{"formula": "Mg2SiO4", "sg": "Fd-3m", "case": "-1% uniaxial strain along [001]", "xc": "PET-OMAD-S+D3(BJ) (machine-learned potential)", "energy relative to the unstrained cell [meV/atom]": 0.778, "uniaxial stress, positive in tension [GPa]": -2.723}
{"formula": "AlGaAsP", "sg": "#25", "case": "+2.4% equibiaxial strain in (010)", "xc": "DFT (PBE)", "theoretical band gap [eV]": 1.09}
{"formula": "SrEuAl₈", "sg": "#65", "xc": "DFT (PBE)", "remark": "doubtful", "density of states within about 0.2 eV of the Fermi level [states/eV per atom]": 0.342, "spin polarisation near the Fermi level [%]": 21.40}
{"formula": "CdZnTe₂", "sg": "#160", "xc": "PBEsol+U", "volume [Å³ per atom]": 31.0}